monoclinic (P21/c) ZrO2 with In on 12.5% of the cation sites and compensating vacancies on 3.12% of the O sites, stress-free, one quasi-random Zr28In4O62 cell; r²SCAN+rVV10; average effective coordination number of In 6.0; average length of bonds to In 2.172 Å; average effective coordination number of Zr 6.5; average length of bonds to Zr 2.135 Å; average effective coordination number of O 3.4; average length of bonds to O 2.140 Å
In-doped tetragonal (P42/nmc) Hf<sub>0.5</sub>Zr<sub>0.5</sub>O<sub>2</sub> with In on 12.5% of cation sites and compensating vacancies on 3.12% of O sites, zero stress, one Hf<sub>14</sub>Zr<sub>14</sub>In<sub>4</sub>O<sub>62</sub> special quasirandom structure (SQS); r²SCAN+rVV10; average effective coordination number of In 6.1; average length of bonds to In 2.189 Å; average effective coordination number of Hf 6.6; average length of bonds to Hf 2.140 Å; average effective coordination number of Zr 6.7; average length of bonds to Zr 2.153 Å
indium-doped ZrO<sub>2</sub>, antipolar orthorhombic phase (Pbca), 6.25% of cation sites doped, 1.56% of oxygen sites vacant as compensation, zero stress, one Zr<sub>30</sub>In<sub>2</sub>O<sub>63</sub> special quasirandom structure (SQS); r²SCAN+rVV10; average effective coordination number of In 6.3; average length of bonds to In 2.185 Å; average effective coordination number of Zr 6.8; average length of bonds to Zr 2.147 Å; average effective coordination number of O 3.4; average length of bonds to O 2.147 Å
(In, Ta) co-doped monoclinic ZrO<sub>2</sub> (P21/c) with 12.5% In and 12.5% Ta on the cation sites, zero stress, one Zr<sub>24</sub>In<sub>4</sub>Ta<sub>4</sub>O<sub>64</sub> special quasirandom structure (SQS); r²SCAN+rVV10; average effective coordination number of In 6.5; average length of bonds to In 2.188 Å; average effective coordination number of Zr 6.7; average length of bonds to Zr 2.140 Å; average effective coordination number of Ta 6.5; average length of bonds to Ta 2.042 Å
(In, Sb) co-doped rutile TiO<sub>2</sub> with 2 In and 2 Sb on Ti sites in 8 formula units, lowest-energy config. found, stress = 0, SG C2/m; r²SCAN+rVV10 (remark: not checked against measurements); effective CN of In atoms 6; maximum deviation of indium from its ideal crystallographic position 0.00 Å; mean Sb–X distance (X = bonded atom) 1.985 Å; length of the shortest bond to any antimony atom 1.971 Å; effective CN of Sb atoms 6; maximum deviation of antimony from its ideal crystallographic position 0.00 Å
ZrO<sub>2</sub> (polar orthorhombic, No. 29) doped with In and Ta on 3.12% and 3.12% of the cation sites respectively, zero stress, one Zr<sub>30</sub>InTaO<sub>64</sub> special quasirandom structure (SQS); r²SCAN+rVV10; average effective coordination number of In 6.6; average length of bonds to In 2.201 Å; average effective coordination number of Zr 6.7; average length of bonds to Zr 2.146 Å; average effective coordination number of Ta 6.6; average length of bonds to Ta 2.045 Å
tetragonal (P42/nmc) HfO2 with In on 6.25% of the cation sites and compensating vacancies on 1.56% of the O sites, clamped to the polar phase's (001) plane at -2% biaxial strain, in its own lowest orientation, one quasi-random Hf30In2O63 cell; r²SCAN+rVV10 (remark: the tetragonal cell is distorted, and is tetragonal only on average); average effective coordination number of In 6.2; average length of bonds to In 2.172 Å; average effective coordination number of Hf 6.8; average length of bonds to Hf 2.127 Å; average effective coordination number of O 3.5; average length of bonds to O 2.129 Å
non-polar orthorhombic (Pbcn) HfO2 with In on 6.25% of the cation sites and compensating vacancies on 1.56% of the O sites, stress-free, one quasi-random Hf30In2O63 cell; r²SCAN+rVV10; average effective coordination number of In 5.4; average length of bonds to In 2.132 Å; average effective coordination number of Hf 5.8; average length of bonds to Hf 2.078 Å; average effective coordination number of O 2.9; average length of bonds to O 2.081 Å
(In, Nb) co-doped monoclinic ZrO<sub>2</sub> (P21/c) with 12.5% In and 12.5% Nb on the cation sites, zero stress, one Zr<sub>24</sub>In<sub>4</sub>Nb<sub>4</sub>O<sub>64</sub> special quasirandom structure (SQS); r²SCAN+rVV10; average effective coordination number of In 6.5; average length of bonds to In 2.187 Å; average effective coordination number of Zr 6.7; average length of bonds to Zr 2.140 Å; average effective coordination number of Nb 6.4; average length of bonds to Nb 2.039 Å
(In, Ta) co-doped monoclinic Hf<sub>0.5</sub>Zr<sub>0.5</sub>O<sub>2</sub> (P21/c) with 12.5% In and 12.5% Ta on the cation sites, zero stress, one Hf<sub>12</sub>Zr<sub>12</sub>In<sub>4</sub>Ta<sub>4</sub>O<sub>64</sub> special quasirandom structure (SQS); r²SCAN+rVV10; average effective coordination number of In 6.5; average length of bonds to In 2.185 Å; average effective coordination number of Hf 6.7; average length of bonds to Hf 2.128 Å; average effective coordination number of Zr 6.7; average length of bonds to Zr 2.137 Å
In-doped monoclinic HfO<sub>2</sub> (P21/c) with In on 18.8% of cation sites and charge-compensating vacancies on 4.69% of O sites, zero stress, one Hf<sub>26</sub>In<sub>6</sub>O<sub>61</sub> special quasirandom structure (SQS); r²SCAN+rVV10; average effective coordination number of In 5.8; average length of bonds to In 2.158 Å; average effective coordination number of Hf 6.5; average length of bonds to Hf 2.119 Å; average effective coordination number of O 3.4; average length of bonds to O 2.126 Å
(In, Ta)-codoped t-HfO<sub>2</sub> (P42/nmc) with dopants on 3.12% and 3.12% of cation sites, respectively, zero stress, one Hf<sub>30</sub>InTaO<sub>64</sub> special quasirandom structure (SQS); r²SCAN+rVV10; average effective coordination number of In 5.9; average length of bonds to In 2.171 Å; average effective coordination number of Hf 6.5; average length of bonds to Hf 2.133 Å; average effective coordination number of Ta 5.4; average length of bonds to Ta 1.986 Å